Calculated properties

r²SCAN on HSE06 geometries predicts that an O vacancy complexed with a substitutional C impurity at the Si site in low quartz (silicon dioxide) (charge +1, spin 1/2, about C1 symmetry, nucleus: O with 1 C at 1.28 Å and 1 Si at 1.71 Å, 3.62 Å from the atom with the most spin) (remark: this charge is never the stable one; in a test radical the isotropic part was over 25% off the all-electron value) has an isotropic hyperfine interaction with the oxygen-17 nucleus of -6.90 MHz and an A_dip(¹⁷O) (A∥ = A_iso + 2A_dip) of -1.28 MHz.

HSE gives a substitutional N impurity at the O site complexed with a substitutional Al impurity at the Hf site in monoclinic hafnia (charge +1, spin 1/2, on the O site with 3 Hf at a mean 2.08 Å, about C1 symmetry, nucleus: O with 3 Hf at 2.06 to 2.11 Å, 2.62 Å from the atom with the most spin) (remark: this charge is never the stable one) an isotropic hyperfine interaction with the oxygen-17 nucleus of -6.07 MHz, an A_dip(¹⁷O) (A∥ = A_iso + 2A_dip) of -2.83 MHz, a ¹⁷O CQ of 1.09 MHz, an EFG asymmetry parameter η of 0.88, a N↑ − N↓ in the atom's Voronoi cell of 0.015 electrons and a s-projected spin magnetization within the atom's PAW sphere of 0.001 electrons.